Q: What does GGA-PBE give for CsRbPb2Cl3IBr2 (Pmm2) (remark: doubtful: it includes the strain energy of another functional's geometry)?
A: The Cs2Pb2Cl3IBr2–Rb2Pb2Cl3IBr2 mixing energy (Pmm2 endmembers as reference) is 0.963 meV atom⁻¹.